Computed values

| crystal | system | functional | remark | mean F-La ICOHP (added F bonded to 4 La, with at least one of those over 0.6 Å above it) [eV] | mean F-La bond order ICOBI (added F bonded to 4 La, with at least one of those over 0.6 Å above it) |
|---|---|---|---|---|---|
| rearranged form of fluorinated hexagonal La2O3(0001), with F, after replacing 0.8 O per nm² by 2 F each | periodic surface cell, 1.20 nm² in area | r2SCAN+rVV10 | from a provisional projection | -2.21 | 0.24 |